We ran hybrid DFT (HSE06) on In₄SnS₃ [I4/mmm] (on the lattice of In4GeS3) (remark: without LO-TO splitting) and found that its top optical phonon is 226 cm⁻¹.
When MgLa₃O [Pm3̄m] is calculated with DFT (r2SCAN) (remark: without LO-TO splitting), the top optical phonon is 318 cm⁻¹.
We ran SG4 on Pd₂Sn₃ [P3̄m1] (on the lattice of Pd2Ga3) (remark: without LO-TO splitting) and found that its top optical phonon is 279 cm⁻¹.
We ran DFT-PBEsol on CsCl-type RuSi [Pm3̄m] (-1.2% uniaxial strain along [111]) (remark: without LO-TO splitting) and found that its top optical phonon is 269 cm⁻¹.